compound & system & functional & result \\
\hline
the first transition state in the aqueous cleavage of the Si-N bond of Si(NH2)3-NHSiH3 (a cluster model of silicon nitride) by HF with HCl & 3 further explicit waters, etchant at 1 mol/L, its parts already together, associative path; at this point: Si-F forms & ωB97M-V/SMD//B3LYP-D4 & Si-N Wiberg bond order (bond to the leaving group) 0.90; intrinsic atomic orbital charge on the central Si 1.78 e; intrinsic atomic orbital charge on the leaving N -1.16 e; Si-F Wiberg bond order (forming bond) 0.14 \\
the third intermediate in the aqueous cleavage of the Si-N bond of Si(OSiH3)(NH2)2-NHSiH3 (a cluster model of silicon oxynitride) by HF & 3 further explicit waters, etchant at 1 mol/L, associative path; at this point: adduct & ωB97M-V/SMD//B3LYP-D4 & Si-N Wiberg bond order (bond to the leaving group) 0.49; intrinsic atomic orbital charge on the central Si 1.80 e; intrinsic atomic orbital charge on the leaving N -0.97 e; Si-F Wiberg bond order (new bond) 0.50 \\
the fourth transition state in the aqueous cleavage of the Si-N bond of Si(SiH3)(NH2)2-NHSiH3 (a cluster model of silicon-rich nitride) by water (helped by H3PO4) & 3 further explicit waters, etchant at 1 mol/L, associative path; at this point: H transfer & ωB97M-V/SMD//B3LYP-D4 & Si-N Wiberg bond order (bond to the leaving group) 0.43; intrinsic atomic orbital charge on the central Si 1.36 e; intrinsic atomic orbital charge on the leaving N -0.94 e \\
the first intermediate in the aqueous cleavage of the Si-N bond of Si(NH2)(OH)2-NHSiH3 (a cluster model of silicon nitride) by HF2⁻ & 3 further explicit waters, etchant at 1 mol/L, associative path; at this point: adduct & ωB97M-V/SMD//B3LYP-D4 & Si-N Wiberg bond order (bond to the leaving group) 0.75; intrinsic atomic orbital charge on the central Si 1.85 e; intrinsic atomic orbital charge on the leaving N -1.19 e; Si-F Wiberg bond order (new bond) 0.48 \\
third transition state in the aqueous cleavage of the Si-N bond of SiF3-N(SiH3)2 (a cluster model of silicon nitride) by H3PO4 with H3O⁺ & 3 further explicit waters, etchant at 1 mol/L, its parts already together, associative path; at this point: Si-N breaks & ωB97M-V/SMD//B3LYP-D4 & Si-N Wiberg bond order (bond to the leaving group) 0.14; intrinsic atomic orbital charge on the central Si 2.10 e; intrinsic atomic orbital charge on the leaving N -1.16 e \\
fourth intermediate in the aqueous cleavage of the Si-N bond of SiF3-NHSiH3 (a cluster model of silicon nitride) by water (helped by NH3) & 3 further explicit waters, etchant at 1 mol/L, associative path; at this point: adduct & ωB97M-V/SMD//B3LYP-D4 & Si-N Wiberg bond order (bond to the leaving group) 0.36; intrinsic atomic orbital charge on the central Si 1.97 e; intrinsic atomic orbital charge on the leaving N -0.95 e; Si-O Wiberg bond order (new bond) 0.90 \\
second intermediate in the aqueous cleavage of the Si-N bond of Si(OH)2-NH in the ring Si(OH)2NH(SiH2NH)3 (a cluster model of silicon nitride) by HF & 3 further explicit waters, etchant at 1 mol/L, associative path; at this point: adduct & ωB97M-V/SMD//B3LYP-D4 & Si-N Wiberg bond order (bond to the leaving group) 0.41; intrinsic atomic orbital charge on the central Si 1.84 e; intrinsic atomic orbital charge on the leaving N -0.95 e; Si-F Wiberg bond order (new bond) 0.48 \\
sixth transition state in the aqueous cleavage of the Si-N bond of Si(NH2)3-NHSi(NH2)3 (a cluster model of silicon nitride) by acid hydrolysis with H3O⁺ & 3 further explicit waters, etchant at 1 mol/L, associative path; at this point: Si-N breaks & ωB97M-V/SMD//B3LYP-D4 & Si-N Wiberg bond order (bond to the leaving group) 0.09; intrinsic atomic orbital charge on the central Si 1.80 e; intrinsic atomic orbital charge on the leaving N -1.02 e \\
first intermediate in the aqueous cleavage of the Si-N bond of Si(NH2)2(OH)-NHSiH3 (a cluster model of silicon nitride) by HF2⁻ with NH4⁺ & 3 further explicit waters, etchant at 1 mol/L, its parts already together, associative path; at this point: adduct & ωB97M-V/SMD//B3LYP-D4 & Si-N Wiberg bond order (bond to the leaving group) 0.76; intrinsic atomic orbital charge on the central Si 1.80 e; intrinsic atomic orbital charge on the leaving N -1.18 e; Si-F Wiberg bond order (new bond) 0.47 \\
sixth transition state in the aqueous cleavage of the Si-N bond of Si(SiH3)(NH2)2-NHSiH3 (a cluster model of silicon-rich nitride) by HF & 3 further explicit waters, etchant at 1 mol/L, associative path; at this point: Si-N breaks & ωB97M-V/SMD//B3LYP-D4 & Si-N Wiberg bond order (bond to the leaving group) 0.19; intrinsic atomic orbital charge on the central Si 1.46 e; intrinsic atomic orbital charge on the leaving N -0.97 e \\
second transition state for NH$_3$-assisted hydrolysis of the Si–N bond in the silicon nitride cluster model Si(NH$_2$)$_2$F-NHSiH$_3$ in aqueous solution & 3 further explicit waters, etchant at 1 mol/L, associative path; at this point: H transfer & ωB97M-V/SMD//B3LYP-D4 & Si-N Wiberg bond order (bond to the leaving group) 0.74; intrinsic atomic orbital charge on the central Si 1.79 e; intrinsic atomic orbital charge on the leaving N -1.18 e \\
aqueous SiH-NH at a corner of the cage Si4(NH)6, whose other corners bear H & before any attack on the bond shown by the dash & ωB97M-V/SMD//B3LYP-D4 & Si-N Wiberg bond order (bond to the leaving group) 0.76; intrinsic atomic orbital charge on the central Si 1.47 e; intrinsic atomic orbital charge on the leaving N -1.20 e; HOMO energy -9.244 eV; LUMO energy (may be a diffuse state) 0.757 eV \\
seventh transition state in the aqueous cleavage of the Si-N bond of Si(NH2)2F-NHSiH3 (a cluster model of silicon nitride) by water (helped by H2PO4⁻) & 3 further explicit waters, etchant at 1 mol/L, associative path; at this point: H transfer & ωB97M-V/SMD//B3LYP-D4 & Si-N Wiberg bond order (bond to the leaving group) 0.55; intrinsic atomic orbital charge on the central Si 1.79 e; intrinsic atomic orbital charge on the leaving N -1.06 e \\
INT2 for aqueous H$_3$PO$_4$-assisted Si–N hydrolysis of the Si3N4 model cluster Si(NH$_2$)$_3$-NHSi(NH$_2$)$_3$ & 3 further explicit waters, etchant at 1 mol/L, associative path; at this point: adduct & ωB97M-V/SMD//B3LYP-D4 & Si-N Wiberg bond order (bond to the leaving group) 0.66; intrinsic atomic orbital charge on the central Si 1.72 e; intrinsic atomic orbital charge on the leaving N -1.20 e; Si-O Wiberg bond order (new bond) 0.56 \\
the third intermediate in the aqueous cleavage of the Si-N bond of Si(NHSiH3)2F-NHSiH3 (a cluster model of silicon nitride) by H3PO4 & 3 further explicit waters, etchant at 1 mol/L, associative path; at this point: adduct & ωB97M-V/SMD//B3LYP-D4 & Si-N Wiberg bond order (bond to the leaving group) 0.50; intrinsic atomic orbital charge on the central Si 1.79 e; intrinsic atomic orbital charge on the leaving N -0.94 e; Si-O Wiberg bond order (new bond) 0.47 \\
second intermediate in the aqueous cleavage of the Si-N bond of Si(NH2)3-NH2 (a cluster model of silicon nitride) by HF2⁻ with NH4⁺ & 3 further explicit waters, etchant at 1 mol/L, its parts already together, associative path; at this point: adduct & ωB97M-V/SMD//B3LYP-D4 & Si-N Wiberg bond order (bond to the leaving group) 0.44; intrinsic atomic orbital charge on the central Si 1.79 e; intrinsic atomic orbital charge on the leaving N -0.79 e; Si-F Wiberg bond order (new bond) 0.49 \\
fifth transition state in the aqueous cleavage of the Si-N bond of Si(NH2)2F-NHSiH3 (a cluster model of silicon nitride) by F⁻ & 2 further explicit waters, etchant at 1 mol/L, associative path; at this point: Si-N breaks and H transfer & ωB97M-V/SMD//B3LYP-D4 & Si-N Wiberg bond order (bond to the leaving group) 0.32; intrinsic atomic orbital charge on the central Si 1.81 e; intrinsic atomic orbital charge on the leaving N -0.95 e \\
first TS in the Si-N bond-breaking reaction of OH⁻(aq) with the SiCN model cluster Si(CH$_2$SiH$_3$)(OH)$_2$-NHSiH$_3$ & 3 further explicit waters, etchant at 1 mol/L, associative path; at this point: Si-O forms & ωB97M-V/SMD//B3LYP-D4 & Si-N Wiberg bond order (bond to the leaving group) 0.76; intrinsic atomic orbital charge on the central Si 1.74 e; intrinsic atomic orbital charge on the leaving N -1.18 e; Si-O Wiberg bond order (forming bond) 0.19 \\
TS3 of the aqueous SiF$_3$-N(SiH$_3$)$_2$ + H2O reaction assisted by HF (Si–N cleavage, cluster model of SiN_x) & 3 further explicit waters, etchant at 1 mol/L, associative path; at this point: Si-O forms & ωB97M-V/SMD//B3LYP-D4 & Si-N Wiberg bond order (bond to the leaving group) 0.47; intrinsic atomic orbital charge on the central Si 2.04 e; intrinsic atomic orbital charge on the leaving N -1.11 e; Si-O Wiberg bond order (forming bond) 0.05 \\
TS3 of the aqueous Si(NH$_2$)$_2$(OH)-N(SiH$_3$)$_2$ + H2O reaction assisted by H$_3$PO$_4$ (Si–N cleavage, cluster model of SiN_x) & 3 further explicit waters, etchant at 1 mol/L, associative path; at this point: Si-O forms & ωB97M-V/SMD//B3LYP-D4 & Si-N Wiberg bond order (bond to the leaving group) 0.70; intrinsic atomic orbital charge on the central Si 1.78 e; intrinsic atomic orbital charge on the leaving N -1.33 e; Si-O Wiberg bond order (forming bond) 0.09 \\
intermediate 2 of the aqueous Si(OH)$_3$-NHSiF$_3$ + HF$_2$⁻ reaction (silicon nitride cluster model, Si–N cleavage) & 3 further explicit waters, etchant at 1 mol/L, associative path; at this point: adduct & ωB97M-V/SMD//B3LYP-D4 & Si-N Wiberg bond order (bond to the leaving group) 0.67; intrinsic atomic orbital charge on the central Si 1.88 e; intrinsic atomic orbital charge on the leaving N -1.22 e; Si-F Wiberg bond order (new bond) 0.42 \\
the first intermediate in the aqueous cleavage of the Si-N bond of Si(NH2)3-NHSiH3 (a cluster model of silicon nitride) by water & 3 further explicit waters, in pure water, associative path; at this point: adduct & ωB97M-V/SMD//B3LYP-D4 & Si-N Wiberg bond order (bond to the leaving group) 0.74; intrinsic atomic orbital charge on the central Si 1.73 e; intrinsic atomic orbital charge on the leaving N -1.18 e; Si-O Wiberg bond order (new bond) 0.57 \\
the second intermediate in the aqueous cleavage of the Si-N bond of Si(OH)3-NHSi(OH)3 (a cluster model of silicon nitride) by F⁻ & 3 further explicit waters, etchant at 1 mol/L, associative path; at this point: adduct & ωB97M-V/SMD//B3LYP-D4 & Si-N Wiberg bond order (bond to the leaving group) 0.40; intrinsic atomic orbital charge on the central Si 1.90 e; intrinsic atomic orbital charge on the leaving N -0.97 e; Si-F Wiberg bond order (new bond) 0.51 \\
third transition state in the aqueous cleavage of the Si-N bond of Si(OSiH3)3-NHSiH3 (a cluster model of silicon oxynitride) by water & 3 further explicit waters, in pure water, associative path; at this point: H transfer & ωB97M-V/SMD//B3LYP-D4 & Si-N Wiberg bond order (bond to the leaving group) 0.61; intrinsic atomic orbital charge on the central Si 1.82 e; intrinsic atomic orbital charge on the leaving N -1.08 e \\